Calculated properties

Ti$_{2}$WPd in P4/mmm | r2SCAN meta-GGA | ε$_{2}$ at 3 eV excluding the intraband (Drude) term 14 | ε$_{2}$ at 5 eV excluding the intraband (Drude) term 12
Ag3GaAl3 in P63/m | r2SCAN meta-GGA | ε$_{2}$ at 3 eV excluding the intraband (Drude) term 11 | ε$_{2}$ at 5 eV excluding the intraband (Drude) term 2.2
Pd$_{2}$ZnAl$_{3}$ in P4/mmm | r2SCAN meta-GGA | ε$_{2}$ at 3 eV excluding the intraband (Drude) term 12 | ε$_{2}$ at 5 eV excluding the intraband (Drude) term 6.0
LaAgSi in P6$_{3}$/mmc | r2SCAN meta-GGA | ε$_{2}$ at 0.5 eV excluding the intraband (Drude) term 3.2 | ε$_{2}$ at 0.75 eV excluding the intraband (Drude) term 7.1 | ε$_{2}$ at 1 eV excluding the intraband (Drude) term 30 | ε$_{2}$ at 1.25 eV excluding the intraband (Drude) term 35 | ε$_{2}$ at 1.5 eV excluding the intraband (Drude) term 25 | ε$_{2}$ at 2 eV excluding the intraband (Drude) term 14
AgCuS$_{4}$ in P2/c | r2SCAN meta-GGA | ε$_{2}$ at 3 eV excluding the intraband (Drude) term 3.6 | ε$_{2}$ at 5 eV excluding the intraband (Drude) term 4.8
Hf$_{4}$MoPd$_{3}$ in P4/mmm | r2SCAN meta-GGA | ε$_{2}$ at 3 eV excluding the intraband (Drude) term 9.7 | ε$_{2}$ at 5 eV excluding the intraband (Drude) term 13
Ca$_{2}$PdAu$_{3}$Ga$_{4}$ in P$\bar{4}$m2 | r2SCAN meta-GGA | ε$_{2}$ at 3 eV excluding the intraband (Drude) term 5.2 | ε$_{2}$ at 5 eV excluding the intraband (Drude) term 6.0
TbNiGe in Pnma | r2SCAN meta-GGA | ε$_{2}$ at 0.5 eV excluding the intraband (Drude) term 34 | ε$_{2}$ at 0.75 eV excluding the intraband (Drude) term 18 | ε$_{2}$ at 1 eV excluding the intraband (Drude) term 14 | ε$_{2}$ at 1.25 eV excluding the intraband (Drude) term 19 | ε$_{2}$ at 1.5 eV excluding the intraband (Drude) term 18 | ε$_{2}$ at 2 eV excluding the intraband (Drude) term 14
Sr$_{2}$Au$_{2}$Pb in Cmmm | r2SCAN meta-GGA | ε$_{2}$ at 0.5 eV excluding the intraband (Drude) term 40 | ε$_{2}$ at 0.75 eV excluding the intraband (Drude) term 15 | ε$_{2}$ at 1 eV excluding the intraband (Drude) term 15 | ε$_{2}$ at 1.25 eV excluding the intraband (Drude) term 14 | ε$_{2}$ at 1.5 eV excluding the intraband (Drude) term 11 | ε$_{2}$ at 2 eV excluding the intraband (Drude) term 10
Rh2AgSn4 in R-3m | r2SCAN meta-GGA | ε$_{2}$ at 0.5 eV excluding the intraband (Drude) term 60 | ε$_{2}$ at 0.75 eV excluding the intraband (Drude) term 41 | ε$_{2}$ at 1 eV excluding the intraband (Drude) term 27 | ε$_{2}$ at 1.25 eV excluding the intraband (Drude) term 20 | ε$_{2}$ at 1.5 eV excluding the intraband (Drude) term 17 | ε$_{2}$ at 2 eV excluding the intraband (Drude) term 13
MgZrPd$_{2}$Cu$_{2}$Al$_{2}$ in P$\bar{4}$m2 | r2SCAN meta-GGA | ε$_{2}$ at 0.5 eV excluding the intraband (Drude) term 74 | ε$_{2}$ at 0.75 eV excluding the intraband (Drude) term 44 | ε$_{2}$ at 1 eV excluding the intraband (Drude) term 24 | ε$_{2}$ at 1.25 eV excluding the intraband (Drude) term 28 | ε$_{2}$ at 1.5 eV excluding the intraband (Drude) term 19 | ε$_{2}$ at 2 eV excluding the intraband (Drude) term 14
Np3Se4 in I-43d | r2SCAN meta-GGA | ε$_{2}$ at 0.5 eV excluding the intraband (Drude) term 15 | ε$_{2}$ at 0.75 eV excluding the intraband (Drude) term 8.8 | ε$_{2}$ at 1 eV excluding the intraband (Drude) term 5.9 | ε$_{2}$ at 1.25 eV excluding the intraband (Drude) term 6.9 | ε$_{2}$ at 1.5 eV excluding the intraband (Drude) term 6.8 | ε$_{2}$ at 2 eV excluding the intraband (Drude) term 6.1
MnCoRuZn in F$\bar{4}$3m | r2SCAN meta-GGA | ε$_{2}$ at 3 eV excluding the intraband (Drude) term 23 | ε$_{2}$ at 5 eV excluding the intraband (Drude) term 7.7
Nb$_{4}$W$_{3}$Rh in Pmmm | r2SCAN meta-GGA | ε$_{2}$ at 0.5 eV excluding the intraband (Drude) term 101 | ε$_{2}$ at 0.75 eV excluding the intraband (Drude) term 64 | ε$_{2}$ at 1 eV excluding the intraband (Drude) term 58 | ε$_{2}$ at 1.25 eV excluding the intraband (Drude) term 55 | ε$_{2}$ at 1.5 eV excluding the intraband (Drude) term 50 | ε$_{2}$ at 2 eV excluding the intraband (Drude) term 28
Pt$_{5}$As$_{2}$ in C2/c | r2SCAN meta-GGA | ε$_{2}$ at 0.5 eV excluding the intraband (Drude) term 62 | ε$_{2}$ at 0.75 eV excluding the intraband (Drude) term 42 | ε$_{2}$ at 1 eV excluding the intraband (Drude) term 43 | ε$_{2}$ at 1.25 eV excluding the intraband (Drude) term 36 | ε$_{2}$ at 1.5 eV excluding the intraband (Drude) term 29 | ε$_{2}$ at 2 eV excluding the intraband (Drude) term 23
RhTi3Te6 in R-3 | r2SCAN meta-GGA | ε$_{2}$ at 3 eV excluding the intraband (Drude) term 13 | ε$_{2}$ at 5 eV excluding the intraband (Drude) term 7.6
Ca$_{2}$Cu$_{7}$Ga$_{3}$ in P2/m | r2SCAN meta-GGA | ε$_{2}$ at 0.5 eV excluding the intraband (Drude) term 82 | ε$_{2}$ at 0.75 eV excluding the intraband (Drude) term 52 | ε$_{2}$ at 1 eV excluding the intraband (Drude) term 27 | ε$_{2}$ at 1.25 eV excluding the intraband (Drude) term 17 | ε$_{2}$ at 1.5 eV excluding the intraband (Drude) term 11 | ε$_{2}$ at 2 eV excluding the intraband (Drude) term 6.8
Ca2Ni3Ga in P63/mmc | r2SCAN meta-GGA | ε$_{2}$ at 0.5 eV excluding the intraband (Drude) term 69 | ε$_{2}$ at 0.75 eV excluding the intraband (Drude) term 52 | ε$_{2}$ at 1 eV excluding the intraband (Drude) term 40 | ε$_{2}$ at 1.25 eV excluding the intraband (Drude) term 30 | ε$_{2}$ at 1.5 eV excluding the intraband (Drude) term 23 | ε$_{2}$ at 2 eV excluding the intraband (Drude) term 15
TiRuAs in P-62m | r2SCAN meta-GGA | ε$_{2}$ at 0.5 eV excluding the intraband (Drude) term 54 | ε$_{2}$ at 0.75 eV excluding the intraband (Drude) term 37 | ε$_{2}$ at 1 eV excluding the intraband (Drude) term 29 | ε$_{2}$ at 1.25 eV excluding the intraband (Drude) term 28 | ε$_{2}$ at 1.5 eV excluding the intraband (Drude) term 27 | ε$_{2}$ at 2 eV excluding the intraband (Drude) term 28
NbFe$_{4}$Ga in F$\bar{4}$3m | r2SCAN meta-GGA | ε$_{2}$ at 3 eV excluding the intraband (Drude) term 19 | ε$_{2}$ at 5 eV excluding the intraband (Drude) term 9.9
Ba$_{2}$Pt$_{6}$GeSb in R$\bar{3}$m | r2SCAN meta-GGA | ε$_{2}$ at 3 eV excluding the intraband (Drude) term 12 | ε$_{2}$ at 5 eV excluding the intraband (Drude) term 5.7
Hf2Co3Zn in R-3m | r2SCAN meta-GGA | ε$_{2}$ at 0.5 eV excluding the intraband (Drude) term 66 | ε$_{2}$ at 0.75 eV excluding the intraband (Drude) term 50 | ε$_{2}$ at 1 eV excluding the intraband (Drude) term 37 | ε$_{2}$ at 1.25 eV excluding the intraband (Drude) term 36 | ε$_{2}$ at 1.5 eV excluding the intraband (Drude) term 30 | ε$_{2}$ at 2 eV excluding the intraband (Drude) term 24
Au3SnSb in P21/m | r2SCAN+rVV10 | ε$_{2}$ at 0.5 eV excluding the intraband (Drude) term 51 | ε$_{2}$ at 0.75 eV excluding the intraband (Drude) term 38 | ε$_{2}$ at 1 eV excluding the intraband (Drude) term 31 | ε$_{2}$ at 1.25 eV excluding the intraband (Drude) term 27 | ε$_{2}$ at 1.5 eV excluding the intraband (Drude) term 27 | ε$_{2}$ at 2 eV excluding the intraband (Drude) term 19
LaY$_{3}$ in P6$_{3}$/mmc | r2SCAN meta-GGA | ε$_{2}$ at 3 eV excluding the intraband (Drude) term 9.7 | ε$_{2}$ at 5 eV excluding the intraband (Drude) term 3.6